Simulation summary

## Sc5WRu6 (Cmmm, #65)
DFT (r2SCAN) results
reflectance at a wavelength of 450 nm: 51 %
reflectance at a wavelength of 550 nm: 52 %
reflectance at a wavelength of 633 nm: 52 %
reflectance at a wavelength of 650 nm: 52 %

## Ba2Ga4SnGe3 (P-4m2)
DFT (r2SCAN) results
reflectance at a wavelength of 450 nm: 61 %
reflectance at a wavelength of 550 nm: 56 %
reflectance at a wavelength of 633 nm: 54 %
reflectance at a wavelength of 650 nm: 54 %

## Ta2Mn (Cmcm)
DFT (r2SCAN) results
reflectance at a wavelength of 450 nm: 60 %
reflectance at a wavelength of 550 nm: 60 %
reflectance at a wavelength of 633 nm: 60 %
reflectance at a wavelength of 650 nm: 60 %

## La8C3NCl4 (R-3m, #166)
DFT (r2SCAN) results
reflectance at a wavelength of 450 nm: 20 %
reflectance at a wavelength of 550 nm: 17 %
reflectance at a wavelength of 633 nm: 23 %
reflectance at a wavelength of 650 nm: 25 %

## alpha-ThSi2
DFT (r2SCAN) results
reflectance at a wavelength of 450 nm: 54 %
reflectance at a wavelength of 550 nm: 62 %
reflectance at a wavelength of 633 nm: 69 %
reflectance at a wavelength of 650 nm: 70 %

## La2Ni5Ir5 (Pmmm, #47)
DFT (r2SCAN) results
reflectance at a wavelength of 450 nm: 63 %
reflectance at a wavelength of 550 nm: 65 %
reflectance at a wavelength of 633 nm: 66 %
reflectance at a wavelength of 650 nm: 66 %

## Ba2SrMg (P4/mmm, #123)
DFT (r2SCAN) results
reflectance at a wavelength of 450 nm: 45 %
reflectance at a wavelength of 550 nm: 46 %
reflectance at a wavelength of 633 nm: 57 %
reflectance at a wavelength of 650 nm: 59 %

## ordered Hf1.5Zr0.5Rh (P4mm, #99)
DFT (r2SCAN) results
reflectance at a wavelength of 450 nm: 51 %
reflectance at a wavelength of 550 nm: 59 %
reflectance at a wavelength of 633 nm: 54 %
reflectance at a wavelength of 650 nm: 53 %

## La2Sc2Ge2C (I4/mmm, #139)
DFT (r2SCAN) results
reflectance at a wavelength of 450 nm: 37 %
reflectance at a wavelength of 550 nm: 39 %
reflectance at a wavelength of 633 nm: 44 %
reflectance at a wavelength of 650 nm: 46 %

## ScZn2Al2 (I4/mmm, #139)
DFT (r2SCAN) results
reflectance at a wavelength of 450 nm: 56 %
reflectance at a wavelength of 550 nm: 58 %
reflectance at a wavelength of 633 nm: 57 %
reflectance at a wavelength of 650 nm: 57 %

## ScTi2NbN4 (P2/m)
DFT (r2SCAN) results
reflectance at a wavelength of 450 nm: 23 %
reflectance at a wavelength of 550 nm: 73 %
reflectance at a wavelength of 633 nm: 83 %
reflectance at a wavelength of 650 nm: 84 %

## Nb12Rh3Ir (Pmmm, #47)
DFT (r2SCAN) results
reflectance at a wavelength of 450 nm: 65 %
reflectance at a wavelength of 550 nm: 67 %
reflectance at a wavelength of 633 nm: 65 %
reflectance at a wavelength of 650 nm: 66 %

## Sc2Ni2Au (P4/mbm, #127)
DFT (r2SCAN) results
reflectance at a wavelength of 450 nm: 50 %
reflectance at a wavelength of 550 nm: 53 %
reflectance at a wavelength of 633 nm: 56 %
reflectance at a wavelength of 650 nm: 56 %

## YNi2In2 (P4/nmm)
DFT (r2SCAN) results
reflectance at a wavelength of 450 nm: 44 %
reflectance at a wavelength of 550 nm: 49 %
reflectance at a wavelength of 633 nm: 60 %
reflectance at a wavelength of 650 nm: 61 %

## Sc2TiZn3 (P4/mmm, #123)
DFT (r2SCAN) results
reflectance at a wavelength of 450 nm: 49 %
reflectance at a wavelength of 550 nm: 49 %
reflectance at a wavelength of 633 nm: 50 %
reflectance at a wavelength of 650 nm: 50 %

## Zr6NbRh2 (C2/m, #12)
DFT (r2SCAN) results
reflectance at a wavelength of 450 nm: 54 %
reflectance at a wavelength of 550 nm: 58 %
reflectance at a wavelength of 633 nm: 61 %
reflectance at a wavelength of 650 nm: 61 %

## CoRu (Pmma)
DFT (r2SCAN) results
reflectance at a wavelength of 450 nm: 72 %
reflectance at a wavelength of 550 nm: 69 %
reflectance at a wavelength of 633 nm: 70 %
reflectance at a wavelength of 650 nm: 70 %

## Y8GeP3Se4 (R-3m, #166)
DFT (r2SCAN) results
reflectance at a wavelength of 450 nm: 27 %
reflectance at a wavelength of 550 nm: 25 %
reflectance at a wavelength of 633 nm: 25 %
reflectance at a wavelength of 650 nm: 25 %

## HfNbSnB (P-3m1, #164)
DFT (r2SCAN) results
reflectance at a wavelength of 450 nm: 50 %
reflectance at a wavelength of 550 nm: 47 %
reflectance at a wavelength of 633 nm: 49 %
reflectance at a wavelength of 650 nm: 49 %

## Ta5Nb4Ir (P4/mmm)
DFT (r2SCAN) results
reflectance at a wavelength of 450 nm: 49 %
reflectance at a wavelength of 550 nm: 58 %
reflectance at a wavelength of 633 nm: 65 %
reflectance at a wavelength of 650 nm: 66 %

## ScMo2 (Fd-3m, #227)
DFT (r2SCAN) results
reflectance at a wavelength of 450 nm: 61 %
reflectance at a wavelength of 550 nm: 68 %
reflectance at a wavelength of 633 nm: 66 %
reflectance at a wavelength of 650 nm: 66 %

## TiTaMoRu (F-43m, #216)
DFT (r2SCAN) results
reflectance at a wavelength of 450 nm: 56 %
reflectance at a wavelength of 550 nm: 59 %
reflectance at a wavelength of 633 nm: 62 %
reflectance at a wavelength of 650 nm: 60 %

## YZrZn3 (Cmcm)
DFT (r2SCAN) results
reflectance at a wavelength of 450 nm: 38 %
reflectance at a wavelength of 550 nm: 46 %
reflectance at a wavelength of 633 nm: 57 %
reflectance at a wavelength of 650 nm: 58 %

## TaNbW2 (P4/mmm)
DFT (r2SCAN) results
reflectance at a wavelength of 450 nm: 51 %
reflectance at a wavelength of 550 nm: 50 %
reflectance at a wavelength of 633 nm: 56 %
reflectance at a wavelength of 650 nm: 59 %